Calculated properties

tungsten disilicide (space group I4/mmm), 0.2 at% W above stoichiometry by PBEsol + dilute-defect thermodynamics (remark: the same calculation in r2SCAN missed its lab check on diffusion in compounds; a lower path may exist; may not be converged with the cell's size) -> effective activation energy for diffusion in the basal plane via the Si antisite-vacancy pair at 300 °C (formation + migration) 16.55 eV, Q_eff for basal-plane diffusion via divacancies at 300 °C, E_f + E_m 8.93 eV, effective activation energy for W interstitial-mediated diffusion in the basal plane at 300 °C (formation + migration) 8.39 eV